| crystal | space group | theory | result |
|---|---|---|---|
| β-OsP4 | P-1 | r²SCAN | static ε$_{r}$ 19 |
| Cr(N2H5)2(SO4)2 | P-1 | r2SCAN+rVV10 | Cr phonon band center 223 cm⁻¹; N phonon band center 707 cm⁻¹; H phonon band center 1800 cm⁻¹; S phonon band center 670 cm⁻¹; O phonon band center 494 cm⁻¹ |
| V2WO6 | P42/mnm | r2SCAN+U | pressure coefficient of the highest-frequency mode 3.7 cm-1/GPa; mode gamma of the highest-energy phonon 1.00; lowest mode Grüneisen parameter γ$_{i}$, excluding modes below 50 cm-1 -4.7; K$_{0}$ 227 GPa |
| In2WO6 | P42/mnm | r²SCAN | static ε$_{r}$ 27 |